DFT results

[r2SCAN+U] Ti2V4O9 (titanium vanadium oxide) (P-3c1, No. 165), (10-14) facet: γ_surf = 1.60 J m-2
[G0W0 from r2SCAN] lime (calcia), start: r²SCAN: G0W0-corrected r2SCAN minimum direct band gap = 6.90 eV, offset of the smallest direct gap above the band gap in G0W0 starting from r2SCAN = 0.45 eV [experimental value: smallest direct gap 6.88 eV (NaCl type, single crystal, 2 K, direct gap at X point)]